r2SCAN meta-GGA gives a silicon self-interstitial in alpha-quartz silica (total magnetic moment 0 μB for q = +2 and 1 μB for q = +1, metastable configuration at q = +1) (remark: one vibration describes it poorly; such values missed their lab check) a Huang–Rhys factor S for relaxation in charge state +2 from the geometry of charge state +1 of 50, an effective phonon energy ħΩ in charge state +2, along the +2/+1 configuration coordinate of 19 meV, a Huang–Rhys factor S for relaxation in charge state +1 from the geometry of charge state +2 of 89, an effective phonon energy ħΩ in charge state +1, along the +2/+1 configuration coordinate of 17 meV, an emission bandwidth at 0 K for electron capture by a center of charge +2 of 0.53 eV and a spectral width of the emission at T = 0 K (h⁺ capture, initial q = +1) of 0.50 eV.